First-principles data

When the adsorbate reaction BCl* + H* ⟶ HCl* + B* on the (111) surface of nickel is calculated with RPBE//rev-vdW-DF2 (remark: not checked against measurements), the reaction energy with each species adsorbed separately is 2.24 eV.
When the reaction BuSH → SBu* + H* (by S-H scission, opening one of the surface's Si-N bonds; BuSH = butanethiol) on amorphous Si3N4 with 4.3 F and 4.3 NH per nm² (1.16 nm² cell, gas at 10 Pa) is calculated with transition-state theory on r2SCAN+rVV10 (remark: this method missed its lab check on sticking probabilities; its edge-sharing tetrahedra may be unusually reactive; one patch of a glass that a learned potential made; the slab has a lower form), the Arrhenius parameter Ea for the rate constant from the adsorbed state at 250 °C is 0.90 eV, the log10(ν / s⁻¹) of the reaction out of the adsorbed state at 250 °C is 11.8, the log10 k_fwd (k_fwd in s⁻¹, adsorbed reactant) at 250 °C is 3.1, the log10(k_rev/s⁻¹) at 250 °C is 5.0 and the log10 of forward reaction events per site per second at 250 °C, disregarding the reverse reaction is -3.6.
We ran RPBE//rev-vdW-DF2 on AlH₃Cl* → AlH₃* + Cl* on Al/Co-terminated CoAl(110) and found that its activation energy from the adsorbed reactant is 0.20 eV.
When a free-standing (101) slab of polar orthorhombic (Pca21) ZrO₂ with 4 cation layers (polar axis along c, clean surfaces) is calculated with one-shot HSE06 on r2SCAN+rVV10 orbitals and geometries (remark: not checked against measurements; the k-mesh can miss a band edge), the ionisation potential at the positive polar surface is 6.08 eV, the ionization energy (IE) at the face with negative polarization charge is 7.06 eV, the EA (positive polar face) is 1.62 eV, the electron affinity of the negative polar surface is 2.60 eV and the theoretical band gap (counting any surface states) is 4.46 eV.
When an O atom (bonded to 1 In, 1 Ga and 1 Zn; 3.45 Å from the defect) at interstitial H (charge -1; as H on metal; nearest metals Ga at 1.9 Å, In at 2.0 Å, Zn at 2.5 Å, In at 3.0 Å and In at 3.1 Å) in amorphous In-Ga-Zn oxide (In:Ga:Zn = 2:1:1) is calculated with LAK on r2SCAN geometries (remark: such values missed their lab check; a learned potential made the glass; usually not the lowest form at this charge), the ¹⁷O quadrupolar coupling constant C_Q is 3.86 MHz.
We ran DFT-HSE06 on NiAs-type NiBi in P63/mmc (r2SCAN structure) and found that its ρ₀λ product along a (constant mean free path approximation) is 8.99 ×10⁻¹⁶ Ω m², its ρ₀λ product along c (constant mean free path approximation) is 10.8 ×10⁻¹⁶ Ω m² and its ρλ product (constant mean free path, from the direction-averaged conductivity) is 9.52 ×10⁻¹⁶ Ω m².
When the gas-phase reaction SiH3(OEt) → SiH3(OH) + C2H4 is calculated with transition-state theory on PBE0-D3(BJ) (remark: not checked against measurements), the log10 of the high-pressure-limit unimolecular rate constant k∞ in s⁻¹ at 200 °C is -15.0, the log10 of the high-pressure-limit unimolecular rate constant k∞ in s⁻¹ at 300 °C is -10.0 and the log10 of the high-pressure-limit unimolecular rate constant k∞ in s⁻¹ at 400 °C is -6.4.
When titanium at the silicon position (Ti_Si) in MoSi₂ in I4/mmm is calculated with PBEsol on r2SCAN geometries (remark: not checked against measurements; may not be converged with the cell's size), the solution energy of Ti relative to bulk Ti and bulk Si is 1.12 eV.
When trichloro(cyclopentadienyl)hafnium adsorbed on a full inhibitor layer of acetylacetone (enol) (bound by Hacac → C5H7O2* + ½ H2; 2.5 per nm²) on clean (0001) surface of ruthenium (simulation cell cross-section 1.57 nm²) is calculated with transition-state theory on rev-vdW-DF2//r2SCAN+rVV10 (remark: not checked against measurements; with estimated vibrations), the Arrhenius activation energy for molecular desorption (250 °C) is 0.53 eV, the log10 of the rate coefficient for molecular desorption in s⁻¹ at 150 °C is 11.5 and the log10 of the rate coefficient for molecular desorption in s⁻¹ at 250 °C is 12.7.
We ran DFT-PBEsol on the band of the N-H stretch of NH bonded to C and two Cu (one mode per cell) at the reacting site after the step aniline → NHPh* + H* (aniline dissociates at a bond to H) on pristine Cu(111) slab (supercell cross-section 0.9 nm²) (remark: such values missed their lab check in r2SCAN+rVV10; the product may have lower forms) and found that its harmonic frequency is 3383 cm-1.
Experiment gives ZrSi2 (Cmcm) a work function of 3.95 eV. When the (130) facet of ZrSi₂ in Cmcm (outer planes as cut: Zr/Si/Si/Zr at depths of 0.0/0.1/1.0/1.1 Å, axes: 3.7 × 14.8 × 3.7 Å) is calculated with optB88-vdW//rev-vdW-DF2 (remark: not checked against measurements), the vacuum work function is 3.59 eV.
We ran r2SCAN+rVV10//rev-vdW-DF2 on an adlayer of C2H4 on Si-terminated MnP-type RhSi(011) (axes b < a < c) (1.58 nm² cell) (remark: not checked against measurements; a forced packing, past saturation; lies above a mixture of thinner and denser layers in rev-vdW-DF2) and found that its adsorption energy per adsorbate averaged over the adlayer, 5.7 per square nanometre, negative if bound is -0.96 eV.